Simulation summary

- borophosphosilicate glass with three B and two P to 14 Si (modelled as Si28B6P4O75), reaction Si-O + HF → Si-F + H-O of one molecule with one Si-O bond, at one 1.61 Å bond picked for a low product, with the attacked Si bonded to 4 O, and the leaving O to 1 B and 1 Si at an angle of 130° to the bond: transition-state theory on r2SCAN+rVV10 (remark: not checked against measurements; the glass is a bond-switching model; may be several orders of magnitude too high; no tunnelling or back reaction) log10 of the rate constant in s⁻¹ (once the molecule is beside the bond, 25 °C) -10.4, log10 of the rate per bond in s⁻¹ (in equilibrium with the gas at 1 bar, 25 °C) -12.6
- ZrO2 in the polar orthorhombic Pca2_1 phase, (111) orientation, +1% biaxial strain, uniform P reversal, SA pathway (O across the cation planes) via Pbcm: r²SCAN (remark: not checked against measurements) switching barrier 153.2 meV per formula unit, spontaneous polarization (half the charge switched along c) 69.7 μC/cm²
- a shorted capacitor of polar (Pca21) ZrO2 (001) between Ti-ended TiN(111) electrodes, 6 cation planes thick, rock-salt TiN strained to fit the film, abrupt single-domain model, polarization counted from cubic fluorite, planes counted from the interface that the polarization points away from: r2SCAN+rVV10 (remark: not checked against measurements) density of states at the Fermi level in cation plane 1 0.23 per eV per cation, density of states at the Fermi level in cation plane 2 0.021 per eV per cation, density of states at the Fermi level in cation plane 3 0.0043 per eV per cation, density of states at the Fermi level in cation plane 4 0.022 per eV per cation, density of states at the Fermi level in cation plane 5 0.078 per eV per cation, density of states at the Fermi level in cation plane 6 0.33 per eV per cation
- CH3C(ads) → CH2C(ads) + H(ads) on Si-terminated Mo3Si(110): harmonic transition-state theory on RPBE//rev-vdW-DF2 log10 of the forward rate constant in s⁻¹ (200 °C) 5.9, log10 of the forward rate constant in s⁻¹ (300 °C) 7.0, log10 of the forward rate constant in s⁻¹ (400 °C) 7.8, log10 of the backward rate constant in s⁻¹ (300 °C, per site at unit coverages) 11.1
- Rh thermal ALD on Rh(111) (precursor: RhCp(1,3-butadiene), first reactant: O2, second reactant: NH3), doses: 10 Pa for 2 s then 100 Pa for 10 s then 100 Pa for 10 s, with 5 s purges: a mean-field microkinetic model on optB88-vdW//rev-vdW-DF2 (worse than guessing on published processes) (remark: this model missed its lab check; the precursor already loosens a ligand as it lands; the model has no sink for the precursor's carbon, so any that stays limits growth; no sign that the precursor is stable) highest temperature of the ALD window (scanned from 50 to 400 °C) 400 °C
- an extra Li atom in amorphous Sc2O3, charge +1, mean over cells' lowest sites: r²SCAN (remark: a learned potential made the glass) Bader charge of Li 0.89 e, net spin moment 0 μB
- AlOF in the amorphous phase, reaction Al* + F* + CH4(g) → Al(CH3)* + HF(g) at a top Al atom (originally bonded to 4 F and 2 O), rebuilt surface structure, A_cell = 1.39 nm²: ωB97M-V//r2SCAN+rVV10 (remark: not checked against measurements; one site of one small amorphous model) reaction energy of the ligand's uptake 2.09 eV
- AlH2(CH2CHCH2)* → AlH(CH2CHCH2)* + H* on Al/Ir-terminated IrAl(110): harmonic transition-state theory on optB88-vdW//rev-vdW-DF2 (remark: the same calculation in rev-vdW-DF2 missed its lab check on barriers) log10 of the backward rate constant in s⁻¹ (300 °C, per site at unit coverages) 12.4, log10 of the reaction probability per collision from the gas (300 °C) 0.0
- amorphous InGaZnO4 of low density (5.24 g/cm³), O atom (bonded to 1 In, 1 Ga and 1 Zn; 3.79 Å from the defect) at an O vacancy (charge 0; the missing O was bonded to 1 Ga and 2 Zn; nearest metals Ga at 1.6 Å, Zn at 1.7 Å, Zn at 2.1 Å, Zn at 2.9 Å and Ga at 3.0 Å): HSE06 on r2SCAN geometries (remark: such values missed their lab check; a learned potential made the glass; includes a lasting rearrangement of the glass) quadrupole coupling C_Q of ¹⁷O 3.92 MHz
- gas-phase reaction ZnMe2 + H2S → ZnMe(SH) + CH4: PBE0-D3(BJ) magnitude of the transition state's imaginary frequency 1158 cm-1, S-H distance in the transition state (breaking bond) 1.629 Å, Zn-C distance in the transition state (breaking bond) 2.098 Å, C-H distance in the transition state (forming bond) 1.531 Å, Zn-S distance in the transition state (forming bond) 2.515 Å
- aqueous conversion of [Al(C2H6O2)(H2O)5]³⁺ (octahedral, singlet, ligand bound by 1 alcohol OH, protonated at alcohol O and coordinated alcohol O) to [Al(C2H6O2)(H2O)4]³⁺ (octahedral, singlet, ligand bound by 2 alcohol OH, protonated at coordinated alcohol O ×2), balanced by liquid water; ligand, in any protonation state: ethylene glycol: LC-ωPBE-D3(BJ)/SMD//B3LYP-D4 with no outer waters (remark: not checked against measurements) standard Gibbs energy change at 25 °C 4.6 kJ/mol
- bare Cu(100) substrate, ordered monolayer of the phosphonic acid C11H25O3P (R-PO(OH)2 → RPO3H* + ½ H2, R = undecyl), molecules packed at 5.26 per nm², 2 to a cell: r2SCAN+rVV10 on rev-vdW-DF2 geometries (remark: not checked against measurements; a proton has passed between the heads, so the equation gives their average form) reaction energy per molecule (from the uncoated surface and the gas, negative if favourable) -2.87 eV
- neutral Al atom interacting with a neutral K atom in vacuum, interaction energy as a fraction of the bare internuclear repulsion, lowest state identified: scalar-relativistic r2SCAN (remark: not checked against measurements) screening function (0.9 Å apart) 0.0286, screening function (1 Å apart) 0.0223, screening function (1.1 Å apart) 0.0168, screening function (1.2 Å apart) 0.0124, screening function (1.3 Å apart) 0.00913, screening function (1.4 Å apart) 0.00678
- the gas-phase reaction CoI2 → CoI + I: a collision-limit estimate on ωB97M(2)//PBE0-D3(BJ) with Lindemann falloff (remark: not checked against measurements; spin-orbit coupling is treated only roughly) log10 of an upper bound on the rate constant in s⁻¹ (300 °C, in 100 Pa of N2) -14.1
- Si2Cl6 adsorbed on bare Ge(100), with buckled dimers (p(2×2)), coverage 0.78 per nm², intact: r2SCAN+rVV10 (remark: at best metastable, as a reacted form is lower in r2SCAN+rVV10) shortest bond from adsorbate Cl to surface Ge 2.50 Å, shortest bond from adsorbate Si to surface Ge 2.42 Å, largest change in Si-Cl bond length on adsorption 0.193 Å, largest change in Si-Si bond length on adsorption 0.089 Å
- dissociation of adsorbed MoO(OH)Br2 into adsorbed MoO2Br2 and H on Mo/N-terminated β-Mo2N(001): r2SCAN+rVV10//rev-vdW-DF2 (remark: the same calculation in rev-vdW-DF2 missed its lab check) activation barrier from the adsorbed reactant 0.94 eV
- amorphous Ta2O5 with 4.7 OH per nm², inhibitor layer of aniline (bound by aniline + OH* → C6H6N* + H2O), 1.27 nm² cell: ωB97M-V//r2SCAN+rVV10 (remark: r2SCAN+rVV10 missed its lab check on layers' densities and losses; one patch of a glass that a learned potential made; the full layer is unfavourable at 200 °C and 100 Pa; the slab has a lower form) saturation coverage (until sites run out or further molecules gain over 0.5 eV less than the first) 3.9 molecules per nm²
- In5/H-Si(111), with one H on every top Si atom: r2SCAN+rVV10 (remark: this method missed its lab check; reactions weren't searched for, so a lower one may exist) energy of a form that breaks surface bonds, relative to the lowest intact form -0.51 eV
- hydroxylated (-111) face of monoclinic-phase HfO2 with singly coordinated OH at 2.3 nm⁻² and bridging OH at 2.3 nm⁻², band of the Hf-O stretch of OH bonded to Hf (mixed with the torsion of OH bonded to Hf; one mode per cell) at the reacting site before the step OH* + aniline → NHPh* + H2O, A_cell = 1.3 nm²: r2SCAN+rVV10 (remark: such values missed their lab check in r2SCAN+rVV10) harmonic wavenumber 536 cm-1
- CHC adsorbed on Si-terminated tetragonal MoSi2(112), lateral cell area: 1.24 nm²: RPBE//rev-vdW-DF2 (remark: not checked against measurements; the surface itself rearranges) mean formation energy per adsorbate (9.7 per nm², against CH4(g) and H2(g)) 4.03 eV, mean formation energy per adsorbate (12.1 per nm², against CH4(g) and H2(g)) 4.28 eV
- wurtzite ZnO with Mg on 50% of the cation sites, (0001) film at +1% biaxial strain, one quasi-random Zn24Mg24O48 cell, lowest unconstrained path found for polarization reversal in 48 formula units: r2SCAN+rVV10 volume per cation site (at the transition state) 23.82 Å³, c/a ratio (at the transition state) 1.559, calculated band gap (at the transition state) 2.42 eV
- gaseous Te(SiMe3)Cl, name: chloro(trimethylsilyl)tellurium: r2SCAN-D4//ωB97X-D3(BJ) (remark: not checked against measurements) vertical ionization energy 7.97 eV, adiabatic ionization energy 7.78 eV, vertical electron affinity 0.73 eV, adiabatic electron affinity 1.86 eV, anion vertical detachment energy 2.83 eV
- the reaction CH3CH* → CH3C* + H* on Pt(111): r2SCAN+rVV10//rev-vdW-DF2 (remark: not checked against measurements) reaction energy (each species adsorbed separately) -0.95 eV
- Al(C2H5)3Br adsorbed on Al-terminated Al3Ta(110): rev-vdW-DF2 net Bader charge on the adsorbate -0.88 e, work function change on adsorption (one adsorbate per 1.4 nm²) 0.41 eV, highest harmonic wavenumber of the adsorbate 3000 cm-1